Computed values

crystal	space group	system	functional	remark	min. Bi–1NN distance [Å]
BiScO3	R3c	-1.5% biaxial strain in the (0001) plane, other dimensions held	DFT-PBEsol	doubtful	2.336